DFT results

compound, theory, result
vertical YOBr/MgAl₂S₄ heterostructure of monolayers, r2SCAN+rVV10 with HSE06 band edges, conduction band offset (YOBr relative to MgAl₂S₄) 0.805 eV
vertical LaOCl/InSe heterostructure of monolayers, r2SCAN+rVV10 with HSE06 band edges, conduction band offset (LaOCl relative to InSe) 1.91 eV
vertical CdI₂/HfSSe heterostructure of monolayers, r2SCAN+rVV10 with HSE06 band edges, conduction band offset (CdI₂ relative to HfSSe) 1.22 eV
vertical SrFI/BiITe heterostructure of monolayers, r2SCAN+rVV10 with HSE06 band edges, conduction band offset (SrFI relative to BiITe) 2.82 eV
vertical BiOCl/InSe heterostructure of monolayers, r2SCAN+rVV10 with HSE06 band edges, conduction band offset (BiOCl relative to InSe) -0.596 eV
vertical ScOBr/SnS heterostructure of monolayers, r2SCAN+rVV10 with HSE06 band edges, conduction band offset (ScOBr relative to SnS) -0.349 eV
vertical PtS₂/MoTeSe heterostructure of monolayers, r2SCAN+rVV10 with HSE06 band edges, conduction band offset (PtS₂ relative to MoTeSe) -0.0797 eV
vertical MoSe₂/MoSSe heterostructure of monolayers, r2SCAN+rVV10 with HSE06 band edges, conduction band offset (MoSe₂ relative to MoSSe) -0.176 eV
vertical InOCl/phosphorene heterostructure of monolayers, r2SCAN+rVV10 with HSE06 band edges, conduction band offset (InOCl relative to phosphorene) -0.617 eV
vertical BiI₃/MoS₂ heterostructure of monolayers, r2SCAN+rVV10 with HSE06 band edges, conduction band offset (BiI₃ relative to MoS₂) -0.494 eV
InOCl on MoO3, r2SCAN+rVV10 with HSE06 band edges, conduction band offset (InOCl relative to MoO₃) 2.08 eV
vertical HfSe₃/In2Se3-tet heterostructure of monolayers, r2SCAN+rVV10 with HSE06 band edges, conduction band offset (HfSe₃ relative to In₂Se₃-tet) -0.636 eV